Compound & Functional & Remark & min. Au-Au interatomic distance, d$_{min}$ [Å] \\
\hline
Σ11 (441)/(-2-25)[1-10] asymmetric tilt grain boundary in fcc Au & r2SCAN & a lower structure may exist; may depend on the cell's size & 2.71 \\